Calculated properties

Calculations on TaWMo<sub>2</sub>Si<sub>8</sub> (space group Pmmm) with HSEsol yield a DOS near E<sub>F</sub> (about ±0.4 eV) of 0.168 states/eV per atom.

With PBEsol, we obtain for ZrNb<sub>2</sub>N<sub>3</sub> (space group P-6m2) a DOS near E<sub>F</sub> (about ±0.4 eV) of 0.303 states/eV per atom.

With HSE06, we obtain for ordered Hf<sub>0.5</sub>Ti<sub>0.5</sub>Ir<sub>3</sub> (space group Fm-3m) a DOS near E<sub>F</sub> (about ±0.4 eV) of 0.532 states/eV per atom, a polycrystalline shear modulus in the Voigt-Reuss-Hill approximation of 202.8 GPa, a VRH Young's modulus of 502.4 GPa, a frequency of the highest optical mode at Γ in the computed cell of 222.8 1/cm, a mixing energy relative to TiIr<sub>3</sub> and HfIr<sub>3</sub> in the Pm-3m structure of 19.41 meV/atom and a ν (Hill average) of 0.238.

With HSE06, we obtain for Sn4Ge7Si (space group P3m1) (-1% biaxial strain in the (0001) plane) a DOS near E<sub>F</sub> (about ±0.4 eV) of 0.113 states/eV per atom, an elastic strain energy of 2.431 meV/atom and a mean in-plane stress σ<sub>∥</sub> (positive = tensile) of -1.371 GPa.

With HSE06, we obtain for zinc-blende InBi a DOS near E<sub>F</sub> (about ±0.4 eV) of 0.065 states/eV per atom.

Calculations on SrNiSi2 (space group C2/m) with HSE06 yield a DOS near E<sub>F</sub> (about ±0.4 eV) of 0.255 states/eV per atom.

Calculations on WHfSe3Te (space group P3m1) with r2SCAN+rVV10 yield a DOS near E<sub>F</sub> (about ±0.4 eV) of 0.300 states/eV per atom, a polycrystalline shear modulus in the Voigt-Reuss-Hill approximation of 15.10 GPa, a VRH Young's modulus of 40.18 GPa, an elastic modulus C<sub>11</sub> of 92.57 GPa, an elastic modulus C<sub>12</sub> of 65.59 GPa and an elastic modulus C<sub>13</sub> of 9.50 GPa.

Calculations on Zr<sub>3</sub>P<sub>4</sub> (space group I-43d) with HSE06 yield a DOS near E<sub>F</sub> (about ±0.4 eV) of 0.132 states/eV per atom.

With LDA, we obtain for La<sub>2</sub>YCl<sub>3</sub> (space group C2/m) a DOS near E<sub>F</sub> (about ±0.4 eV) of 0.872 states/eV per atom.

With mBEEF, we obtain for RhPdO2 (space group R-3m) a DOS near E<sub>F</sub> (about ±0.4 eV) of 0.158 states/eV per atom.

Calculations on FeN (space group I4/mmm) with HSE03 yield a DOS near E<sub>F</sub> (about ±0.4 eV) of 0.265 states/eV per atom, a frequency of the highest optical mode at Γ in the computed cell of 518.1 1/cm and a maximum site-projected spin moment of 3.978 μ_B.

With LDA, we obtain for MgPt<sub>3</sub>Se<sub>8</sub> (space group R-3m) a DOS near E<sub>F</sub> (about ±0.4 eV) of 0.459 states/eV per atom.